hybrid DFT (HSE06) gives Si on C's site next to vanadium (V, which isn't a vacancy) on Si's site in 4H-SiC [P63mc] (4H polytype, charge +2, spin 1/2, on the hexagonal site of C and the hexagonal site of Si, about Cs symmetry, nucleus: Si with 4 C at 1.86 to 1.93 Å and 1 V at 2.64 Å, 2.64 Å from the atom with the most spin) (remark: the isotropic part lacks core polarization) a ²⁹Si Fermi contact term of -7.02 MHz and an A_dip(²⁹Si) (A∥ = A_iso + 2A_dip) of 0.33 MHz. r2SCAN+rVV10 gives a 5-atom Ni cluster on bare RuO2(110) (lowest form found, unreacted with the surface) (remark: this method missed its lab check; the slab's magnetism may be an artefact) an energy gain per atom on clustering of isolated adatoms (positive if clustering is favourable) of 0.64 eV, a binding energy of one atom to the rest of the adsorbed cluster, relative to an isolated adatom (positive if bound) of 0.85 eV, a per-atom energy with the bulk metal as zero of 0.84 eV and a per-atom atomisation energy of the adsorbed cluster into gas-phase atoms, leaving the clean slab of 4.01 eV. rev-vdW-DF2 predicts that Ta(NH2)Cp(CO)2 adsorbed on N-terminated ε-TaN(10-11) has a longest intra-adsorbate C-C bond length of 1.43 Å, a max. C-O bond length (adsorbate) of 1.36 Å and an intramolecular Ta–N bond length of the adsorbed species of 2.26 Å. rev-vdW-DF2//r2SCAN+rVV10 gives the reaction O-Ni(acac)* + N2H4 → O-Ni(NHNH2)* + Hacac (co-reactant's ligand exchange; following O-H* + Ni(acac)2 → O-Ni(acac)* + Hacac; the grafted Ni is bonded to one O and one OH of the surface) on alpha-cristobalite SiO2 (101) surface, single silanol coverage 4.9 /nm² (1.63 nm² cell) (remark: not checked against measurements) a reactant adsorption energy (negative if bound) of -1.90 eV, a reaction energy from separated reactants to separated products of 0.30 eV, an E_rxn at the most stable site found (separated products vs. separated reactants) of 0.16 eV, a reaction energy ΔE, separated reactants → adsorbed products (before desorption) of -0.81 eV and a desorption energy E_des (gaseous product) of 1.11 eV. r2SCAN+rVV10 on rev-vdW-DF2 geometries predicts that an ordered monolayer of the alcohol C4H10O (R-OH → RO* + H*, R = butyl, H* on a surface anion) on clean GaN(10-10) surface (remark: not checked against measurements; a small difference, which magnifies errors) has a reaction energy per additional molecule as coverage goes from 2.43 to 3.04 nm⁻² (negative if favourable) of -3.7 eV and a reaction energy per additional molecule as coverage goes from 3.04 to 4.06 nm⁻² (negative if favourable) of -2.5 eV. TASK predicts that interstitial O near the interface of Al2O3 on Al0.25Ga0.75N(0001) (0.9 Å into the amorphous Al2O3 from interface 1, the Ga face, (0001), of Al0.25Ga0.75N against Al2O3, bonded to 3 Al at charge +1, bonded to 3 Al at charge -2) (remark: one site in one model; shallow levels aren't counted; the defect moves or rebonds away from this site; its depth differs with its charge) has an energetically favoured charge state with EF at the top of the Al0.25Ga0.75N valence band of 1 e and a most stable defect charge when the Fermi energy is at the bottom of the Al0.25Ga0.75N conduction band of -2 e. r2SCAN+rVV10 gives the reaction O-InMe2* + OH → O-InMe(OH)* + Me (ligand's substitution by a radical; following O-H* + InMe3 → O-InMe2* + CH4; the grafted In is bonded to one O and one OH of the surface) on hydroxylated bixbyite In2O3(111) with 3.4×10¹⁴ cm⁻² bridging OH groups (1.78 nm² cell) (remark: not checked against measurements; a barrierless path may exist; a lower path may exist; the surface has already gained unpaired spins) an Ea (relative to the adsorbed state) of 0.12 eV. transition-state theory on PBEsol gives one Pt atom adsorbed on the Rh(111) slab with an applied equibiaxial tensile strain of 1.5% (remark: not checked against measurements) a rate constant k_hop(25 °C) per path, easiest direction of 1.4e+09 s⁻¹, a rate constant k_hop(100 °C) per path, easiest direction of 5.7e+09 s⁻¹, a rate constant k_hop(250 °C) per path, easiest direction of 2.8e+10 s⁻¹ and a rate constant k_hop(400 °C) per path, easiest direction of 6.7e+10 s⁻¹. HSE06 on r2SCAN geometries predicts that an In atom (bonded to 6 O at 2.06 to 2.39 Å) in amorphous oxide of In and Ga in the atomic ratio 2:1 (defect-free, quenched sample 7) (remark: such values missed their lab check, which had only other elements; a learned potential made the glass; the sign means little, as η is near 1) has a QCC C_Q for In-115 of 276 MHz. ωB97X-D3(BJ) predicts that the gas-phase formation of WH2(O)Cl2 and SiH3Cl from WH(O)Cl3 and SiH4 via ligand exchange has a r(W–H) for the bond formed in the first product of 1.68 Å, a MBO of the newly formed W–H bond in product 1 of 0.92, a partial atomic charge (Hirshfeld) on W in product 1 of 0.60 e, a length of the newly formed Si–Cl bond in the second product of 2.05 Å, a MBO(Si–Cl) for the new bond in the second product of 1.13 and a charge on the silicon centre in the second product by Hirshfeld partitioning of 0.34 e. DFT (r2SCAN) predicts that an O atom (bonded to 3 In; to 4 In without the defect; 1.56 Å from the defect) at interstitial H (charge +1; as a hydroxyl; nearest metals Zn at 2.4 Å, Ga at 2.5 Å, In at 2.6 Å, In at 2.8 Å and In at 2.9 Å) in amorphous multicomponent oxide with In, Ga and Zn cations in a mole ratio of 4:1:1 (remark: not checked against measurements; a learned potential made the glass; without the cell's charged background, about 0.2 eV higher per unit of positive charge; with the core hole its sign may differ) has an initial-state chemical shift of the O 1s binding energy from its mean in the defect-free film of 0.37 eV and an O 1s BE shift (initial state only, same atom, defective minus pristine) of 0.24 eV. DFT (r2SCAN) gives an O atom (bonded to 1 In and 3 Zn; 2.86 Å from the defect) at interstitial H (charge -1; as a hydroxyl; nearest metals Zn at 2.3 Å, Zn at 2.3 Å, Zn at 2.5 Å, Zn at 2.5 Å and In at 2.6 Å) in amorphous In-Zn oxide (In:Zn = 1:5) (remark: such values missed their lab check; a learned potential made the glass; it may ionize in a larger cell; metals trap two of the electrons, and in HSE06 such forms are almost never as stable as charge +1) a NQCC C_Q for ¹⁷O of 2.72 MHz and a quadrupolar asymmetry parameter ηQ of 0.62. r2SCAN + Kubo-Greenwood on PBEsol geometries gives randomly placed Co atoms on Si sites in CoSi2 [Fm-3m, cubic] (2.9 per 100 lattice sites, or 4% of the Si sites, begun with parallel moments, atoms at rest, averaged over directions, two spin channels in parallel) (remark: spin mixing could raise it; this functional tends to overestimate metals' moments) a ρ_res of 57.9 μΩ·cm and a residual resistivity per unit defect concentration of 20 μΩ cm per % of sites. HSE06 ΔSCF on r2SCAN+rVV10 geometries gives an F atom (bonded to Hf of the surface) of reacted HF (split into F (on Hf) and H (on O)) on bare amorphous HfO2 substrate (coverage 0.84 per nm²) (remark: its lab check passed, but had no case like this; one small patch, and a learned potential made the glass; other products may be lower) a binding energy Eb of the fluorine 1s level with respect to the vacuum level of the surface without adsorbates (calibrated to one measured line) of 689.58 eV. HSE06 ΔSCF on r2SCAN geometries gives an O atom (neighbours In at 2.04 Å (which has 5 O), In at 2.08 Å (5 O), In at 2.11 Å (5 O); 2.85 Å from the defect) at an O vacancy with one H 3.6 Å away (charge -1; as H on metal; the missing O was bonded to 2 In and 1 Zn; the metals nearest to the vacant site are In at 1.6 Å, In at 2.1 Å, In at 2.2 Å, Zn at 2.6 Å and Zn at 3.1 Å) in amorphous multicomponent oxide with In, Ga and Zn cations in a mole ratio of 3:1:1 (remark: not checked against measurements; a learned potential made the glass; it may ionize in a larger cell; metals trap two of the electrons, and in HSE06 such forms are almost never as stable as charge +1; without the cell's charged background, about 0.2 eV higher per unit of positive charge) an O 1s core-level binding energy shift relative to the O average in the defect-free film of -0.22 eV. HSE06-D3(BJ)//r2SCAN+rVV10 gives the reaction GeH4(g) → GeH3* + H* (dissociative adsorption; GeH3 goes to the N atom and H to the In atom) at two bonded surface atoms (bare In and bare N) on clean InN(11-20) (1.40 nm² cell) (remark: r2SCAN+rVV10 missed its lab check on barriers) an Ea (relative to the adsorbed state) of 0.57 eV, a TS energy vs. separated reactants of -0.03 eV, a barrier for the reverse reaction of 1.68 eV and an effective energy barrier (largest climb from any state to any later state on the path) of 0.57 eV. DFT (PBEsol) predicts that the band of the torsion of CH3 bonded to C (mixed with the skeletal bend at N bonded to two C and Hf; 2 modes per cell) at the reacting site after the step Si-H* + Hf(NEt2)4 → Si-Hf(NEt2)3* + HNEt2 on H-terminated Si(100)-(2×1) (one H per dimer atom) (1.2 nm² cell) (remark: not checked against measurements; the product may have lower forms; less sure, as it couples to atoms that were held) has an infrared intensity I⊥ (per cell, field perpendicular to the surface plane) of 0.1 km/mol. HSE06 (relaxed in HSE06) predicts that H_i in a-In-Ga-Zn-O (In:Ga:Zn = 5:1:3) (Fermi level at the conduction band minimum, against ½H2) (remark: a learned potential made the glass; the activation energy is too high, to judge by measurements) has an inter-sample standard deviation of the lowest formation energy plus the long-range migration barrier, charge state +1 of 0.08 eV. hybrid DFT (HSE06) predicts that V_O with NH added, near the amorphous HfO2/amorphous SiO2 interface (1.2 Å into the amorphous HfO2 from interface 1) (remark: one site in one model; a metastable level; the passivant doesn't stay bonded at the defect; the defect moves or rebonds away from this site; includes a wider rearrangement of the stack; an unsure charge correction; its depth differs with its charge; this method missed its lab check) has an E(+5/+4) − EV, with EV of amorphous HfO2 of 2.47 eV. r2SCAN+rVV10//rev-vdW-DF2 predicts that RuOF4 adsorbed on Ru(0001) precovered with 23.6 B per nm² (1.02 nm² cell) (remark: the same calculation in rev-vdW-DF2 missed its lab check on clean surfaces; it may split as it lands; the layer has a lower arrangement that the search missed; the search may have missed a lower arrangement of the layer; it binds differently on the clean surface) has an adsorption energy difference from the bare surface (positive if weaker) of -0.12 eV. r2SCAN+rVV10 predicts that a free-standing (110) film of 6 cation layers cut from tetragonal (P42/nmc) Hf0.5Zr0.5O2 (indexed on a 3.6 × 3.6 × 5.2 Å cell, Hf and Zr in alternate planes, with 2 NH3 taken up on each face per 26 Å² cell) (remark: not checked against measurements; it may have no barrier to the lower form; only metastable) has an energy relative to the most stable structure found for this film of 201 meV per cation. RPBE on r2SCAN geometries gives a recoiling S atom in WS2 (2H polytype, bonded to 3 W, 150-atom cell at 0 K, at r2SCAN+rVV10's lattice, kicked about 3° off [000-1], 128° from pointing at a bonded neighbour, on a line that passes 0.2 Å from the W atom 4.7 Å ahead, one trajectory after a recoil of 9.09 eV) (remark: not checked against measurements) an E_stored (relaxed defect configuration) of 6.21 eV. DFT (r2SCAN) gives an O atom (bonded to 2 W at 2.08 to 2.23 Å, 1 Hf at 2.17 Å and 1 La at 2.79 Å; bonded to the added La; 1.7 Å into the monoclinic HfO2(010) from the electrode's outer plane) at La on Hf's site (2.7 Å into the monoclinic HfO2(010) from the electrode's outer plane) in a stack of m-HfO2(010) between two W(110) contacts (5.6 extra O/nm²) (remark: one small model of the interface; includes a wider rearrangement of the stack; atoms move off their sites) a ground-state atoms-in-molecules (AIM) charge on O of -1.29 e and a screening charge (electrons gained) on the core-hole atom in bands within roughly 1 eV of EF of -0.03. HSE06 on r2SCAN geometries gives an In atom (bonded to 5 O; 3.87 Å from the defect) at an O vacancy holding one H (charge -1; as H on metal; the missing O was bonded to 1 In, 1 Ga and 1 Zn; nearest metals Zn at 1.7 Å, In at 2.0 Å, Ga at 2.6 Å, Ga at 3.4 Å and Ga at 3.6 Å) in amorphous InGaZnO4 quenched at 3 K/ps (remark: such values missed their lab check, which had only other elements; a learned potential made the glass; metals trap two of the electrons, and in HSE06 such forms are almost never as stable as charge +1) a QCC C_Q for In-115 of 185 MHz.